First-principles data

r²SCAN+rVV10 predicts that the (1 1 1) surface plane of antifluorite rubidium sulfide [No. 225] (terminated by Rb over S) has a surface energy of 0.23 J/m2.
DD-RSH-CAM predicts that substitutional Nb on the Hf site in MgHf<sub>2</sub>O<sub>5</sub> [No. 63] has an E(+/0) - E<sub>VBM</sub> of 4.87 eV, an E<sub>CBM</sub> - E(+/0) of 3.19 eV, an E(0/-) - E<sub>VBM</sub> of 6.21 eV, an E<sub>CBM</sub> - E(0/-) of 1.85 eV, an E(-/2-) - E<sub>VBM</sub> of 7.58 eV and an E<sub>CBM</sub> - E(-/2-) of 0.48 eV.